[DFT (PBEsol)] orthorhombic K2PdS2 (space group Cmc2_1) (remark: doubtful): hole effective mass mh* harmonically averaged over directions = 1.450 m_e
[optB88-vdW+U] orthorhombic MnTe (space group Cmc2_1), uniaxial ε_[100] = +2.4%, ε⊥ = 0: computed energy band gap = 2.24 eV; vs measured: unstrained MnTe (NiAs type, P63/mmc): band gap 1.27 eV